## TmMg16Al12 [I-43m]
r²SCAN results
remark: 4f moments left out
net magnetic moment μ: 0.0 Bohr magnetons per atom

## SrAg2SiTe4 [I222]
r²SCAN results
V/N: 31 Å³ per atom

## chalcopyrite MgSiAs2 [I-42d]
Boltzmann equation in the hybrid HSE06 results
κC/(κP + κC) at 300 K (phonon BTE, HSE06): 0.63 %
lattice thermal conductivity anisotropy ratio κ_max/κ_min at 300 K (BTE, HSE06): 1.00
HSE06 Boltzmann-transport lattice thermal conductivity κl along the poorest-conducting direction at 300 K: 19.91 W/(m·K)
average phonon broadening relative to mode frequency at 300 K from the BTE with the HSE06 hybrid functional: 0.53 %
orientation-averaged phonon thermal conductivity at 300 K calculated with the HSE06 hybrid functional: 19.9 W/(m·K)

## TiV2 [I4/mmm]
GGA-PBEsol results
formation energy from the elements: 0.0 eV per atom

## ZrTaC2 (zirconium tantalum carbide) [R-3m, #166]
the Boltzmann equation for a metal (r²SCAN, scaled by Ziman's formula, with PBEsol's spin-orbit correction) results
r2SCAN Ziman electron-phonon resistivity at 77 K, SOC-corrected where applicable: 1.94 uOhm cm

## ordered Mg0.75Cd0.25Se [P-43m, #215]
Boltzmann equation in r²SCAN+rVV10 results
off-diagonal fraction κOD/κL at 300 K (BTE, r2SCAN): 1.49 %
κL anisotropy (max/min) at 300 K from the r²SCAN phonon BTE: 1.00
κ_lat along the lowest-conductivity axis (T = 300 K, BTE, r²SCAN): 8.56 W/(m·K)
average phonon linewidth-to-frequency ratio at 300 K from the Boltzmann transport equation with r2SCAN: 0.83 %
directionally averaged lattice thermal conductivity κL at 300 K from the r2SCAN phonon BTE: 8.56 W/(m·K)
average lattice thermal conductivity at 300 K for a grain size of 20 nm (r2SCAN+rVV10): 2.41 W/(m·K)

## Sb2O3 [Pccn, #56]
r²SCANh results
formation energy from the elements: -1.4 eV per atom
expt.: formation enthalpy = -1417 kJ/mol for Sb4O6, or -1.469 eV/atom (orthorhombic, single crystal, 298 K)

## Pd4P (palladium phosphide) [Pm, #6]
r²SCAN results
formation energy from the elements: -0.4 eV per atom